Computed values

We ran rSCAN on Sn_Si (10-fold site) in cobalt nickel silicide CoNiSi₄ (R-3m) (doped with 25% tin) and found that its DOS near EF (about ±0.4 eV) is 0.246 states/eV per atom. We ran PBE on a (100) slab of platinum nickel telluride Pt₂NiTe₃ (C2/m) (slab thickness = 8.3 Å) and found that its electron work function is 4.7 eV.